Computed values

Compound	Symmetry	Case	Functional	Remark	Result
ZrSrBaO4	Cmcm	-	rigid-ion Morse (force field)	-	bulk elastic modulus 115 GPa
WSeTe	-	As_Te in a sheet, 1 out of 12	DFT (LDA)	doubtful	WF 5.01 eV